Within HSE06 hybrid DFT, tetragonal Y2PdAg (P4/mmm) ((110) in-plane biaxial strain of -1%) (remark: without LO-TO splitting) is found to have a maximum zone-center phonon frequency (no LO-TO splitting) of 174 cm^-1.

Within r2SCAN meta-GGA, trigonal ScAgSe2 (P3m1) (remark: without LO-TO splitting) is found to have a maximum zone-center phonon frequency (no LO-TO splitting) of 267 cm^-1.

Within HSE06 hybrid DFT, tetragonal TaW4 (I4/m) (remark: without LO-TO splitting) is found to have a maximum zone-center phonon frequency (no LO-TO splitting) of 223 cm^-1.

tetragonal Ga2GeSe (I-42d) (at a pressure of 6 GPa) was studied in GGA-PBEsol (remark: without LO-TO splitting), where its maximum zone-center phonon frequency (no LO-TO splitting) equals 317 cm^-1.

Within optB88-vdW, orthorhombic IrPtCuAl (Pmmm) (remark: without LO-TO splitting) is found to have a maximum zone-center phonon frequency (no LO-TO splitting) of 293 cm^-1.

Within r2SCAN meta-GGA, In2Al3N4Sb (R3m) (remark: without LO-TO splitting) is found to have a maximum zone-center phonon frequency (no LO-TO splitting) of 776 cm^-1.

Within optB88-vdW, Zr2Ir2BiSb (P-4m2) (remark: without LO-TO splitting) is found to have a maximum zone-center phonon frequency (no LO-TO splitting) of 214 cm^-1.

Within r2SCAN+D4, 9R-BaSiO3 (-1.5% uniaxial strain parallel to [1-100]) (remark: without LO-TO splitting) is found to have a maximum zone-center phonon frequency (no LO-TO splitting) of 812 cm^-1.

tetragonal Cs2YbCl4 (I4/mmm) ((001) in-plane biaxial strain of +0.75%) was studied in HSE06 hybrid DFT (remark: without LO-TO splitting), where its maximum zone-center phonon frequency (no LO-TO splitting) equals 217 cm^-1.

tetragonal ZrSnO4 (I41md) was studied in GGA-PBEsol (remark: without LO-TO splitting), where its maximum zone-center phonon frequency (no LO-TO splitting) equals 754 cm^-1.

Within PET-OMat-S (machine-learned potential), WCu2Ni (P4/mmm) (on the lattice of WRu2Ni) (remark: without LO-TO splitting) is found to have a maximum zone-center phonon frequency (no LO-TO splitting) of 189 cm^-1.

monoclinic AlSiTe3 (C2/m) ((001) in-plane biaxial strain of +1%) was studied in r2SCAN+rVV10 (remark: without LO-TO splitting), where its maximum zone-center phonon frequency (no LO-TO splitting) equals 501 cm^-1.

tetragonal CaPdNiP2 (I-4m2) (+3.6% uniaxial strain parallel to [001]) was studied in HSE06 hybrid DFT (remark: without LO-TO splitting), where its maximum zone-center phonon frequency (no LO-TO splitting) equals 384 cm^-1.

tetragonal AgGa4AlSe8 (P-42m) was studied in r2SCAN meta-GGA (remark: without LO-TO splitting), where its maximum zone-center phonon frequency (no LO-TO splitting) equals 362 cm^-1.

Within GGA-PBEsol, tetragonal InRh2NiC (P4/mmm) (remark: without LO-TO splitting) is found to have a maximum zone-center phonon frequency (no LO-TO splitting) of 463 cm^-1.

Within r2SCAN meta-GGA, tetragonal AgAl4 (I4/mmm) (remark: without LO-TO splitting) is found to have a maximum zone-center phonon frequency (no LO-TO splitting) of 343 cm^-1.

Within GGA-PBEsol, rhombohedral Ba2LaRuO6 (R-3) (remark: not the ground state; without LO-TO splitting) is found to have a maximum zone-center phonon frequency (no LO-TO splitting) of 730 cm^-1.

monoclinic BaSrCaB2O6 (Cm) was studied in GGA-PBEsol (remark: without LO-TO splitting), where its maximum zone-center phonon frequency (no LO-TO splitting) equals 1240 cm^-1.

LiInGeF6 (P312) was studied in GGA-PBEsol (remark: without LO-TO splitting), where its maximum zone-center phonon frequency (no LO-TO splitting) equals 569 cm^-1.

Within optB88-vdW, hexagonal LaHCl2 (P63/mmc) (remark: without LO-TO splitting) is found to have a maximum zone-center phonon frequency (no LO-TO splitting) of 1085 cm^-1.

Within r2SCAN meta-GGA, anti-CdI2-type Ti2O (+2% uniaxial strain parallel to [1-100]) (remark: without LO-TO splitting) is found to have a maximum zone-center phonon frequency (no LO-TO splitting) of 493 cm^-1.

orthorhombic In5AlN6 (Pmm2) was studied in r2SCAN meta-GGA (remark: without LO-TO splitting), where its maximum zone-center phonon frequency (no LO-TO splitting) equals 675 cm^-1.

Within r2SCAN+D3(BJ), orthorhombic Be4SO3 (Amm2) ((001) in-plane biaxial strain of +2%) (remark: without LO-TO splitting) is found to have a maximum zone-center phonon frequency (no LO-TO splitting) of 905 cm^-1.

Within GGA-PBEsol, cubic AlNbO4 (F-43m) (at a pressure of 6 GPa) (remark: without LO-TO splitting) is found to have a maximum zone-center phonon frequency (no LO-TO splitting) of 1114 cm^-1.

AlTaO4 (F-43m) (on the lattice of AlVO4) was studied in GGA-PBEsol (remark: without LO-TO splitting), where its maximum zone-center phonon frequency (no LO-TO splitting) equals 1233 cm^-1.

tetragonal NaMnSe2 (I-4m2) was studied in MACE-MPA-0 (machine-learned potential) (remark: without LO-TO splitting), where its maximum zone-center phonon frequency (no LO-TO splitting) equals 250 cm^-1.

Within r2SCAN meta-GGA, hexagonal Cs2AgAuTe2 (P-6m2) (remark: without LO-TO splitting) is found to have a maximum zone-center phonon frequency (no LO-TO splitting) of 136 cm^-1.

Within HSE06 hybrid DFT, tetragonal CGe2Si5 (I-42m) (remark: without LO-TO splitting) is found to have a maximum zone-center phonon frequency (no LO-TO splitting) of 693 cm^-1.

Within r2SCAN meta-GGA, rhombohedral HgZn4SSe4 (R3m) ((10-10) in-plane biaxial strain of +0.5%) (remark: without LO-TO splitting) is found to have a maximum zone-center phonon frequency (no LO-TO splitting) of 314 cm^-1.

AlCu (P6/mmm) (+2.4% uniaxial strain along [1-100]) was studied in r2SCAN meta-GGA (remark: doubtful: the k-mesh, or the interpolation on it, may be too coarse; without LO-TO splitting), where its maximum zone-center phonon frequency (no LO-TO splitting) equals 357 cm^-1.

monoclinic La4Sc4SeS (C2/m) was studied in r2SCAN meta-GGA (remark: without LO-TO splitting), where its maximum zone-center phonon frequency (no LO-TO splitting) equals 352 cm^-1.

Within HSE06 hybrid DFT, LaRuIrB2 (I-4m2) (remark: without LO-TO splitting) is found to have a maximum zone-center phonon frequency (no LO-TO splitting) of 606 cm^-1.